According to r2SCAN, Mg3Pd4Al7 in C2/m has a states at the Fermi level per eV per atom of its element (Pd 4d) of 0.16 and a states at the Fermi level per eV per atom of its element (Al 3p) of 0.37. At the r²SCAN+rVV10 level, InBi$_2$ intermetallic in I4/mmm shows a states at the Fermi level per eV per atom of its element (In 5s) of 0.12, a states at the Fermi level per eV per atom of its element (In 5p) of 0.15, a states at the Fermi level per eV per atom of its element (Bi 6s) of 0.019 and a states at the Fermi level per eV per atom of its element (Bi 6p) of 0.46. At the r2SCAN level, Sr$_3$MgPt$_3$ intermetallic in Cmcm shows a states at the Fermi level per eV per atom of its element (Sr 4d) of 0.38 and a states at the Fermi level per eV per atom of its element (Pt 5d) of 0.18. According to r2SCAN, Ca3NiPt8 in R-3m has a states at the Fermi level per eV per atom of its element (Ca 3d) of 0.098, a states at the Fermi level per eV per atom of its element (Ni 3d) of 0.81 and a states at the Fermi level per eV per atom of its element (Pt 5d) of 0.56. According to r2SCAN, La$_2$Au$_3$Al$_5$ intermetallic in Ibam has a states at the Fermi level per eV per atom of its element (La 5d) of 0.88, a states at the Fermi level per eV per atom of its element (La 4f) of 0.088, a states at the Fermi level per eV per atom of its element (Au 5d) of 0.093 and a states at the Fermi level per eV per atom of its element (Al 3p) of 0.32. At the r2SCAN level, MnRu2As in Fm-3m shows a states at the Fermi level per eV per atom of its element (Mn 3d) of 0.34, a states at the Fermi level per eV per atom of its element (Ru 4d) of 0.56, a states at the Fermi level per eV per atom of its element (As 4s) of 0.074 and a states at the Fermi level per eV per atom of its element (As 4p) of 0.079. At the r2SCAN level, the lanthanum rhodium arsenide LaRh$_2$As$_2$ in C2/m shows a states at the Fermi level per eV per atom of its element (La 5d) of 0.58, a states at the Fermi level per eV per atom of its element (La 4f) of 0.083, a states at the Fermi level per eV per atom of its element (Rh 4d) of 0.40, a states at the Fermi level per eV per atom of its element (As 4s) of 0.032 and a states at the Fermi level per eV per atom of its element (As 4p) of 0.24. According to r2SCAN, Y$_3$Pd$_2$Sn$_4$ intermetallic in C2/m has a states at the Fermi level per eV per atom of its element (Y 4d) of 0.87, a states at the Fermi level per eV per atom of its element (Pd 4d) of 0.32, a states at the Fermi level per eV per atom of its element (Sn 5s) of 0.036 and a states at the Fermi level per eV per atom of its element (Sn 5p) of 0.37. According to r2SCAN, CaMg$_2$Cu$_9$ intermetallic in R$\bar{3}$m has a states at the Fermi level per eV per atom of its element (Ca 3d) of 0.32 and a states at the Fermi level per eV per atom of its element (Cu 3d) of 0.076. According to r2SCAN, Hf6Fe5Ni in Immm has a states at the Fermi level per eV per atom of its element (Hf 5d) of 0.34, a states at the Fermi level per eV per atom of its element (Fe 3d) of 0.31 and a states at the Fermi level per eV per atom of its element (Ni 3d) of 0.38. According to r2SCAN, the holmium rhenium boride HoReB$_4$ in Pbam has a states at the Fermi level per eV per atom of its element (Ho 5d) of 0.25, a states at the Fermi level per eV per atom of its element (Re 5d) of 0.88 and a states at the Fermi level per eV per atom of its element (B 2p) of 0.084. According to r2SCAN, Zr$_3$RuCu$_2$ intermetallic in P$\bar{3}$m1 has a states at the Fermi level per eV per atom of its element (Zr 4d) of 1.06, a states at the Fermi level per eV per atom of its element (Ru 4d) of 0.27 and a states at the Fermi level per eV per atom of its element (Cu 3d) of 0.19. At the r2SCAN level, Co3Pt12Cu in P4/mmm shows a states at the Fermi level per eV per atom of its element (Co 3d) of 0.59, a states at the Fermi level per eV per atom of its element (Pt 5d) of 0.83 and a states at the Fermi level per eV per atom of its element (Cu 3d) of 0.32. At the r2SCAN level, Ti$_2$Ni$_2$Pd$_2$InAl in P$\bar{4}$m2 shows a states at the Fermi level per eV per atom of its element (Ti 3d) of 1.41, a states at the Fermi level per eV per atom of its element (Ni 3d) of 0.81, a states at the Fermi level per eV per atom of its element (Pd 4d) of 0.33, a states at the Fermi level per eV per atom of its element (In 5s) of 0.022, a states at the Fermi level per eV per atom of its element (In 5p) of 0.35 and a states at the Fermi level per eV per atom of its element (Al 3p) of 0.40. According to r2SCAN, the magnesium titanium gallium carbide MgTi$_4$GaC$_2$ in P$\bar{6}$m2 has a states at the Fermi level per eV per atom of its element (Ti 3d) of 0.70, a states at the Fermi level per eV per atom of its element (Ga 4s) of 0.026, a states at the Fermi level per eV per atom of its element (Ga 4p) of 0.16 and a states at the Fermi level per eV per atom of its element (C 2p) of 0.050. According to r2SCAN, Ti4TaFe in C2/m has a states at the Fermi level per eV per atom of its element (Ti 3d) of 0.89, a states at the Fermi level per eV per atom of its element (Ta 5d) of 0.68 and a states at the Fermi level per eV per atom of its element (Fe 3d) of 0.28. According to r2SCAN, Cu3OF5 in P21 has a states at the Fermi level per eV per atom of its element (Cu 3d) of 0.25, a states at the Fermi level per eV per atom of its element (O 2p) of 0.19 and a states at the Fermi level per eV per atom of its element (F 2p) of 0.044. At the r2SCAN level, Tb$_2$Co$_2$Al intermetallic in Immm shows a states at the Fermi level per eV per atom of its element (Tb 5d) of 0.56, a states at the Fermi level per eV per atom of its element (Co 3d) of 0.73 and a states at the Fermi level per eV per atom of its element (Al 3p) of 0.57. According to r2SCAN, the lanthanum nickel germanide La$_3$Ni$_4$Ge$_2$ in C2/m has a states at the Fermi level per eV per atom of its element (La 5d) of 0.53, a states at the Fermi level per eV per atom of its element (La 4f) of 0.093, a states at the Fermi level per eV per atom of its element (Ni 3d) of 0.66, a states at the Fermi level per eV per atom of its element (Ge 4s) of 0.037 and a states at the Fermi level per eV per atom of its element (Ge 4p) of 0.76. At the r2SCAN level, HfFeZn$_2$ intermetallic in Cmcm shows a states at the Fermi level per eV per atom of its element (Hf 5d) of 0.95, a states at the Fermi level per eV per atom of its element (Fe 3d) of 0.79 and a states at the Fermi level per eV per atom of its element (Zn 3d) of 0.016. At the r²SCAN+U level, Rb4AgNp3O12 in Im-3m shows a states at the Fermi level per eV per atom of its element (Ag 4d) of 0.79, a states at the Fermi level per eV per atom of its element (Np 6d) of 0.006, a states at the Fermi level per eV per atom of its element (Np 5f) of 0.22 and a states at the Fermi level per eV per atom of its element (O 2p) of 0.13. According to r2SCAN, NbCo$_5$Ga$_4$ intermetallic in P4/mmm has a states at the Fermi level per eV per atom of its element (Nb 4d) of 0.52, a states at the Fermi level per eV per atom of its element (Co 3d) of 0.39, a states at the Fermi level per eV per atom of its element (Ga 4s) of 0.010 and a states at the Fermi level per eV per atom of its element (Ga 4p) of 0.11. According to r2SCAN, the yttrium gallium tin oxide Y$_4$GaSnO in Cmcm has a states at the Fermi level per eV per atom of its element (Y 4d) of 0.95, a states at the Fermi level per eV per atom of its element (Ga 4s) of 0.011, a states at the Fermi level per eV per atom of its element (Ga 4p) of 0.19, a states at the Fermi level per eV per atom of its element (Sn 5s) of 0.006, a states at the Fermi level per eV per atom of its element (Sn 5p) of 0.088 and a states at the Fermi level per eV per atom of its element (O 2p) of 0.045. At the r2SCAN level, BiP$_2$O$_7$ in P2$_1$ shows a states at the Fermi level per eV per atom of its element (Bi 6s) of 0.67, a states at the Fermi level per eV per atom of its element (Bi 6p) of 0.019, a states at the Fermi level per eV per atom of its element (P 3p) of 0.025 and a states at the Fermi level per eV per atom of its element (O 2p) of 0.27. At the r2SCAN level, La2YMg6 in P6/mmm shows a states at the Fermi level per eV per atom of its element (La 5d) of 1.38, a states at the Fermi level per eV per atom of its element (La 4f) of 0.14 and a states at the Fermi level per eV per atom of its element (Y 4d) of 1.51. At the r2SCAN level, Sc$_2$Ir$_5$SiB$_2$ in P4/mbm shows a states at the Fermi level per eV per atom of its element (Sc 3d) of 0.11, a states at the Fermi level per eV per atom of its element (Ir 5d) of 0.29, a states at the Fermi level per eV per atom of its element (Si 3p) of 0.11 and a states at the Fermi level per eV per atom of its element (B 2p) of 0.076. According to r2SCAN, BaZn2InSn in P4/nmm has a states at the Fermi level per eV per atom of its element (Ba 5d) of 0.37, a states at the Fermi level per eV per atom of its element (Zn 3d) of 0.011, a states at the Fermi level per eV per atom of its element (In 5s) of 0.057, a states at the Fermi level per eV per atom of its element (In 5p) of 0.47, a states at the Fermi level per eV per atom of its element (Sn 5s) of 0.017 and a states at the Fermi level per eV per atom of its element (Sn 5p) of 0.50. According to r2SCAN, the lanthanum rhodium platinum germanide La$_2$RhPtGe$_4$ in Amm2 has a states at the Fermi level per eV per atom of its element (La 5d) of 0.51, a states at the Fermi level per eV per atom of its element (La 4f) of 0.090, a states at the Fermi level per eV per atom of its element (Rh 4d) of 0.41, a states at the Fermi level per eV per atom of its element (Pt 5d) of 0.22, a states at the Fermi level per eV per atom of its element (Ge 4s) of 0.049 and a states at the Fermi level per eV per atom of its element (Ge 4p) of 0.31. According to r2SCAN, Mg$_3$ZrRh$_3$ intermetallic in Cmmm has a states at the Fermi level per eV per atom of its element (Zr 4d) of 0.58 and a states at the Fermi level per eV per atom of its element (Rh 4d) of 0.21. At the r2SCAN level, ordered V$_2$Ga$_{0.5}$Al$_{0.5}$ in P4/mmm shows a states at the Fermi level per eV per atom of its element (V 3d) of 1.42, a states at the Fermi level per eV per atom of its element (Ga 4s) of 0.028, a states at the Fermi level per eV per atom of its element (Ga 4p) of 0.16 and a states at the Fermi level per eV per atom of its element (Al 3p) of 0.13. At the r2SCAN level, the nickel gallium germanide NiGaGe in F$\bar{4}$3m shows a states at the Fermi level per eV per atom of its element (Ni 3d) of 0.29, a states at the Fermi level per eV per atom of its element (Ga 4s) of 0.056, a states at the Fermi level per eV per atom of its element (Ga 4p) of 0.20, a states at the Fermi level per eV per atom of its element (Ge 4s) of 0.070 and a states at the Fermi level per eV per atom of its element (Ge 4p) of 0.32. At the r2SCAN level, BaPdSn in P21/c shows a states at the Fermi level per eV per atom of its element (Ba 5d) of 0.19, a states at the Fermi level per eV per atom of its element (Pd 4d) of 0.10, a states at the Fermi level per eV per atom of its element (Sn 5s) of 0.023 and a states at the Fermi level per eV per atom of its element (Sn 5p) of 0.29.